Calculated properties

[DFT (r2SCAN)] Ti solute atom at the [1-10]-axis Σ11 symmetric tilt CSL boundary on the (113) plane of fcc Al, substituted for the most compressed Al atom, one solute atom per 0.93 nm² of grain boundary (remark: this method missed its lab check; may depend on the cell's size): dopant or impurity segregation energy, bulk Al substitutional site as zero (negative if trapped) = -0.08 eV